1. a free-standing (011) film of 7 cation layers cut from polar orthorhombic (Pca21) HfO2, polar axis c, bare: r2SCAN+rVV10 (remark: not checked against measurements; it may have no barrier to the lower form; only metastable) spacing between cation layers 1 and 2 (counted from the polarization's positive face) 1.347 Å, spacing between cation layers 2 and 3 (counted from the polarization's positive face) 2.017 Å, spacing between cation layers 3 and 4 (counted from the polarization's positive face) 1.754 Å, spacing between cation layers 4 and 5 (counted from the polarization's positive face) 1.743 Å, spacing between cation layers 5 and 6 (counted from the polarization's positive face) 1.935 Å, spacing between cation layers 6 and 7 (counted from the polarization's positive face) 1.499 Å
2. freestanding ZrO2 membrane with (112) faces and 5 cation layers, derived from the tetragonal P42/nmc polymorph, pristine surface, fixed symmetry, indexed using lattice parameters 3.6, 3.6 and 5.2 Å: r2SCAN+rVV10 (remark: not checked against measurements; keeps its phase only while its symmetry is held) spacing between cation layers 1 and 2 (counted from the surface, mean of both faces) 1.475 Å, spacing between cation layers 2 and 3 (counted from the surface, mean of both faces) 1.942 Å